Simulation summary

Compound	Case	Functional	Remark	Result
H-terminated Si(100)-(2×1) (one H per dimer atom)	gain peak (mostly the wag of CH2 bonded to C and Si) in the infrared difference spectrum (after less before, reacting groups only, field normal to the surface, 20 cm-1 line width) of the step Si-H* + Si(nPr)Cl3 → Si-Si(nPr)Cl2* + HCl, computational cell 1.2 nm² in area	r2SCAN+rVV10	the product may have lower forms	harmonic wavenumber 1207 cm-1
α-cristobalite SiO2(101) with 4.9 single silanols per nm²	band of the antisymmetric C-H stretch of CH3 bonded to N (the 2nd highest in wavenumber of 3 such; 4 modes per cell) at the reacting site after the step O-H* + Hf(NEtMe)4 → O-Hf(NEtMe)3* + HNEtMe, 1.6 nm² cell	rev-vdW-DF2	such values missed their lab check in r2SCAN+rVV10; the product may have lower forms	harmonic wavenumber (intensity-weighted mean) 2957 cm-1